At the r2SCAN+rVV10 level, Ir/Ir(111), single adatom at a B-type step with alternating Ir and Ge edge atoms (remark: the adatom is metastable, as it's lower once it enters or rearranges the surface; the added element's arrangement is assumed) shows a nearest-neighbor Ge distance at the step foot of 2.36 Å, a Bader net atomic charge at the bottom of the step of -0.23 e and a magnitude of the Hirshfeld-partitioned spin moment at the step foot of 0.03 μ_B.